First-principles data

amorphous InGaZnO4 quenched at 270 K/ps, In atom (bonded to 5 O; 3.86 Å from the defect) at an O vacancy (charge 0; the missing O was bonded to 2 In and 1 Ga; nearest metals Ga at 1.7 Å, In at 2.0 Å, In at 2.5 Å, Zn at 2.9 Å and In at 3.0 Å) / LAK on r²SCAN geometries (remark: such values missed their lab check, which had only other elements; a learned potential made the glass) / ¹¹⁵In C_Q 76 MHz